First-principles data

| Formula | Space group | System | Method | Density of states at the Fermi level [states/(eV atom)] |
|---|---|---|---|---|
| tetragonal Pt₂Si | #139 | free-standing 1.09 nm diameter [100] nanowire, 24 atoms per repeat, as Pt16Si8 | PBEsol + non-self-consistent spin-orbit coupling on rescaled r²SCAN geometries | 0.518 |
| Ru2Al3 | I4/mmm | free-standing 0.66 nm thick (101) film, 11 atomic layers, both faces Al-terminated and cut 0.58 Å above the next Al layer | RPBE on rescaled r²SCAN geometries | 0.350 |
| TiSi2 | Fddd | randomly placed Ni atoms on Ti sites, 11.9 per 100 lattice sites, or 36% of the Ti sites | PBEsol | 0.39 |
| PtAl2 | Fm-3m | free-standing 0.21 nm thick (110) film, 1 atomic layer | r²SCAN | 0.567 |